Simulation summary

Crystal; Symmetry; System; Theory; Calculated smallest direct gap [eV]
Rb2CdF2Cl2; I4/mmm; under an applied pressure of 3 GPa; DFT-LDA; 3.852
CuAl2Se3I; Cm; -; B3PW91; 2.724